Simulation summary

Within SOGGA, Mg substituting for Ge in GeSb2Te4 in R3m (1 in 4) is found to have a calculated electronic gap between occupied and empty levels of 0.169 eV. Within r2SCAN meta-GGA, Bi substituting for Te in Cd3SSeTe in Cc (1 in 6) is found to have a calculated electronic gap between occupied and empty levels of 0.000 eV.